Computed values

Mg4CuZn in I422, (100) surface, 6.5 Å film by GGA-PBEsol (remark: doubtful) → density of states N(E) averaged over approximately E_F ± 0.2 eV 0.418 states/eV per atom
As₂BaMg₂ (100) in I4/mmm, 12.9 Å thin film by r²SCAN → surface formation energy 0.95 J/m²